1. SnCSi₂O₈ [C2], at 4 gigapascals: PBE0@PBE theoretical lowest direct bandgap 5.574 eV
2. Li3N [P6/mmm]: GW (G0W0 from PBE) theoretical lowest direct bandgap 1.899 eV
3. Pb₂TeS [R-3m], +3% (0001) biaxial strain: PBE0 theoretical lowest direct bandgap 1.658 eV
4. SnGeN₂ [Ima2], -1% (001) biaxial strain: SCAN theoretical lowest direct bandgap 1.744 eV